Simulation summary

At the rev-vdW-DF2//r2SCAN+rVV10 level, the reaction Mo(C6H6)2 → C12H11Mo* + H* (by C-H scission) on bare Pt(111) (1.07 nm² cell) (remark: r2SCAN+rVV10 missed its lab check on barriers; crowded by its periodic images; its electronic state is in doubt; the adsorbed molecule has a nearly broken bond) shows a reaction barrier from the adsorbed state of 1.31 eV. At the HSE06-D3(BJ)//r2SCAN+rVV10 level, the etch step (*N)2(*NH)SiH + H2O(g) → (*N)2(*NH)Si(OH) + H2(g) (H2O replacing H) on β-Si3N4(0001) surface with 6.0 NH2 groups and 6.0 NH groups per nm² (1.50 nm² cell) (remark: r2SCAN+rVV10 missed its lab check on barriers) shows an activation energy Ea with respect to the adsorbed reactant state of 2.19 eV, an ETS (relative to separated reactants) of 1.62 eV and a reverse barrier from the adsorbed products of 2.92 eV. At the optB88-vdW//r2SCAN+rVV10 level, the reaction C4H12NOSi* + H* → C4H13NOSi at a full inhibitor layer of bis(dimethylamino)dimethylsilane (bound by SiMe2(NMe2)2 + H* → SiC4H12N* + C2H7N; 2.3 per nm²) on hydroxylated monoclinic ZrO2(-111), with 4.5 bridging OH per nm² (1.33 nm² cell) (remark: r2SCAN+rVV10 missed its lab check on layers' densities and losses) shows a barrier height of 0.67 eV, a reaction energy excluding product desorption of 0.66 eV, a reaction energy including product desorption of 2.50 eV and a ΔE_des (gaseous product) of 1.83 eV. According to optB88-vdW//r2SCAN+rVV10, the reaction EtOH → C2H5O* + H* (by C-H scission; EtOH = ethanol) on clean (110) surface of molybdenum (1.12 nm² cell) (remark: r2SCAN+rVV10 missed its lab check on barriers) has a reaction barrier from the adsorbed state of 0.74 eV and an apparent activation energy relative to the separated reactants of -0.22 eV. At the HSE06-D3(BJ)//r2SCAN+rVV10 level, the reaction As (second layer) + Si (top layer) → As (top layer) + Si (second layer) (direct exchange between the top two layers; the two bonded atoms swap places directly, with no adatom or vacancy to help) on clean Si(001)-2×1 (2.36 nm² cell) (remark: not checked against measurements; a bare dimer is flat rather than buckled in some state; its electronic state is in doubt) shows a forward activation energy of 1.30 eV and an Ea,rev of 2.25 eV. According to ωB97M-V//r2SCAN+rVV10, the reaction O-SiH(NMe2)2* + N2O → O-Si(NMe2)2(OH)* + N2 (oxidant's insertion; following O-H* + SiH(NMe2)3 → O-SiH(NMe2)2* + HNMe2; the grafted Si is bonded to one O of the surface) on alpha-cristobalite SiO2 (101) surface, single silanol coverage 4.9 /nm² (1.63 nm² cell) (remark: not checked against measurements) has an energy barrier measured from the adsorbed state of 2.29 eV, a TS energy vs. separated reactants of 1.93 eV, a reverse barrier from the adsorbed products of 6.72 eV and an energetic span δE, max(Ej − Ei) with state j after state i, desorption included of 2.29 eV. At the r2SCAN+rVV10 level, the reaction SiHCl(g) → SiHCl* (addition to dangling bonds; the Si atom bridges the two sites) at the two atoms of one dimer (bare Ge and bare Ge) on otherwise H-covered Si(001)-2×1 (2.36 nm² cell) (remark: this method missed its lab check on barriers; a barrierless path may exist) shows an energy barrier measured from the adsorbed state of 0.16 eV and a TS energy vs. separated reactants of -1.82 eV. According to r2SCAN+rVV10, the etch step (*Si)2SiBr2 + HBr(g) → (*Si)SiBr3 + *SiH (HBr breaking the Si-Si back bond; once the site has reacted with 1 HBr) on Si(111) capped by a monolayer of Br, one on each topmost Si (1.15 nm² cell) (remark: this method missed its lab check on barriers; a barrierless path may exist; a higher saddle may lie on the way; includes the strain of a crowded layer; other bonds change too; the saddle covers only a later part of the step) has an energy barrier from the adsorbed state of 0.52 eV, an ETS relative to the separated reactants of 0.28 eV and an overall activation energy, taken as the largest climb from any state to a later one of 0.52 eV. According to ωB97M-V//r2SCAN+rVV10, the reaction PH2* → PH* + H* (decomposition of an adsorbed fragment; the group's H moves to a surface C atom that is two bonds from its site) at two neighbouring atoms of a step's edge (C-PH2 and bare C) on otherwise H-covered 4H-SiC(0001) with bilayer steps (2.62 nm² cell) (remark: r2SCAN+rVV10 missed its lab check on barriers) has an activation energy relative to the initial point of the path of 0.72 eV and an Ea,rev of 1.80 eV. At the HSE06-D3(BJ)//r2SCAN+rVV10 level, the reaction O-H* + MoOCl4 → O-MoCl4(OH)* on amorphous MoO3 with an OH density of 4.1 nm⁻², as a model of native Mo oxide (1.46 nm² cell) (remark: r2SCAN+rVV10 missed its lab check on barriers; from a constrained structure, not a true saddle; one patch of a glass that a learned potential made) shows a reaction barrier from the adsorbed state of 1.45 eV and an apparent activation energy relative to the separated reactants of 0.47 eV. According to rev-vdW-DF2//r2SCAN+rVV10, the reaction O-H* + O-InMe2* → (O)2InMe* + CH4 (later ligand exchange; following O-H* + InMe3 → O-InMe2* + CH4; the grafted In is bonded to one O and one OH of the surface) on hydroxylated rutile SnO2(110) with terminal OH at 4.7 nm⁻² and bridging OH at 4.7 nm⁻² (1.29 nm² cell) (remark: r2SCAN+rVV10 missed its lab check on barriers; sensitive to the slab's thickness) has a forward activation energy of 1.13 eV and a reverse barrier from the adsorbed products of 1.63 eV. At the r2SCAN+rVV10 level, the reaction C4H12NSi* + H2 → C4H13NSi + H* at a full inhibitor layer of bis(dimethylamino)dimethylsilane (bound by SiMe2(NMe2)2 + H* → SiC4H12N* + C2H7N; 3.1 per nm²) on a-Ta2O5 with a surface OH coverage of 4.7 per nm² (1.27 nm² cell) (remark: this method missed its lab check on layers' densities and losses; from a constrained structure, not a true saddle; one patch of a glass that a learned potential made; the slab has a lower form) shows a reaction barrier from the adsorbed state of 2.46 eV and an apparent activation energy relative to the separated reactants of 2.43 eV.